Calculated properties

r2SCAN ΔSCF on r2SCAN+rVV10 geometries gives a surface Zr atom (bonded to 6 O, and to Cl of the adsorbate; 1.5 Å below the adsorbate-free surface's top heavy atom; one of 2 alike) beside intact adsorbed MoOCl4 on monoclinic ZrO2(-111) hydroxylated to 4.5 bridged OH groups/nm² (adsorbate coverage of 0.75 per nm²) (remark: its lab check passed, but had no case like this; a bond of the surface opens; less sure for a transition metal in a compound) a Zr 3d5/2 BE shift from the substrate signal of 0.08 eV, an initial-state term of ΔEB(Zr 3d5/2) relative to the substrate line of 0.09 eV and a final-state contribution to the Zr 3d5/2 core-level shift relative to the substrate peak of -0.01 eV.
r2SCAN ΔSCF on r2SCAN+rVV10 geometries predicts that a Zr atom (in C11H24N3Zr; bonded to 3 N and 2 C, and to 2 O of the surface) of reacted ZrCp(NMe2)3 (turned into C11H24N3Zr (with H from the slab, on Hf and O)) on monoclinic HfO2(001) hydroxylated to 7.6 bridged OH groups/nm² (adsorbate coverage of 0.95 per nm²) (remark: not checked against measurements; other products may be lower; less sure for a transition metal in a compound) has a Zr 3d5/2 core-level binding-energy shift relative to Zr bonded to 3 N and 5 C in gaseous ZrCp(NMe2)3 of 0.55 eV, an initial-state part of the Zr 3d5/2 shift (relative to Zr bonded to 3 N and 5 C in gaseous ZrCp(NMe2)3) of 1.61 eV and a final-state (screening) part of the Zr 3d5/2 shift (relative to Zr bonded to 3 N and 5 C in gaseous ZrCp(NMe2)3) of -1.06 eV.